Calculations on Ru3Rh2Pt (space group P3m1) with PBEsol (remark: without LO-TO splitting) yield a highest optical phonon frequency at Γ of 239 cm⁻¹. With PET-OMat-S (machine-learned potential), we obtain for CN$_2$Nb$_2$V (space group Cm, #8) an incompressibility of 305 GPa. Calculations on Ba2CuNiO4 (space group C2/m) (-2% biaxial strain in the (001) plane) with optB88-vdW yield a maximum atom-resolved spin moment of 0.445 Bohr magnetons. Calculations on TiAgB (space group Cmcm) with MACE-MPA-0 (machine-learned potential) yield a frequency of the lowest Γ-point optical mode (negative values denote imaginary frequencies) of 108.0 cm⁻¹. With PBEsol, we obtain for B$_2$Ga$_3$P$_5$ (space group Imm2, #44) a modulus of rigidity (Hill average) of 75.78 GPa, a Young's modulus E in the Hill approximation of 183.9 GPa, a maximum zone-centre vibrational frequency of the computational cell of 691.5 cm⁻¹, a ν (Hill average) of 0.213, a Vickers hardness predicted by an empirical model of 11.44 GPa and a longitudinal wave velocity of the polycrystalline aggregate of 7.267 km s⁻¹. With HSE06, we obtain for CsPbInCl$_6$ (cesium lead indium chloride) (space group P312, #149) (under uniaxial strain of -2.4% in the [11$\bar{2}$0] direction) (remark: doubtful: two programs disagree under PBEsol) a cell length c of 7.589 Å. Calculations on Ga$_2$SSi (space group I$\bar{4}$2d, #122) (under uniaxial strain of +1% in the [100] direction) with r2SCAN+D4 yield a calculated band gap of 1.7 eV. Calculations on Al$_4$As$_4$Ga$_2$NP (space group Cm, #8) ([001], [010] shear strain component = +3%) with r2SCAN yield a frequency of the lowest Γ-point optical mode (negative values denote imaginary frequencies) of 82.39 cm⁻¹.